GGA-PBE gives a (10-11)-oriented surface of In2Na (P6/mmm, hexagonal) (d_slab = 13.8 Å) a computed band gap of 0.00 eV.

PBEsol+D3 predicts that As4S4TeSe (Imm2) (remark: doubtful: it relaxed to a cell whose proportions differ from the given one's by over 8%) has a computed band gap of 0.90 eV.

rev-vdW-DF2 predicts that a (11-20)-oriented surface of As2Ga4InP3 (R3m, rhombohedral) (d_slab = 8.0 Å) has a computed band gap of 1.19 eV.

GGA-PBE gives a (100)-oriented surface of GaLaO4Sr (I4mm, tetragonal) (d_slab = 3.8 Å) a computed band gap of 3.03 eV.